Calculated properties

Lu3 O6 Sc1 (space group R-3, no. 148), conduction electrons by r2SCAN+SOC -> thermoelectric power at 600 K and a carrier density of 1e+18 cm⁻³ -492 μV K⁻¹, thermoelectric power at 600 K and a carrier density of 1e+19 cm⁻³ -296 μV K⁻¹, thermoelectric power at 600 K and a carrier density of 1e+20 cm⁻³ -122 μV K⁻¹, thermoelectric power at 600 K and a carrier density of 1e+21 cm⁻³ -18 μV K⁻¹
KNaO (space group P4/nmm), holes by HSE06+SOC -> thermoelectric power at 900 K and a carrier density of 1e+18 cm⁻³ 916 μV K⁻¹, thermoelectric power at 900 K and a carrier density of 1e+19 cm⁻³ 718 μV K⁻¹, thermoelectric power at 900 K and a carrier density of 1e+20 cm⁻³ 520 μV K⁻¹, thermoelectric power at 900 K and a carrier density of 1e+21 cm⁻³ 326 μV K⁻¹